## yttrium hafnium nitride (YHf4N6) [Cmcm]
r²SCAN results
Re(ε) at 633 nm: 3.9
imaginary part of the dielectric function at 633 nm: 0.91

## NbAl intermetallic [P4/mmm]
r²SCAN results
reflection dip wavelength λ_dip: 440 nm
reflectivity at the dip: 45 %

## Na2Rh2SnO6 [C2/m]
r²SCAN results
formation enthalpy: -1.48 eV per atom

## LaGa(PO4)2 [P-3]
r²SCAN results
magnitude of C_Q(Ga): 7.75 MHz
highest ν_NQR(Ga): 3.87 MHz
principal EFG component V_zz at the P site: -0.68 ×10²¹ V/m²
P quadrupolar asymmetry parameter η_Q: 0.00